Calculated properties

cesium telluride (Fm-3m, #225) by r²SCAN+rVV10, at 300 K with vibrations => r2SCAN volume at 300 K including vibrational effects 59.23 Å^3/atom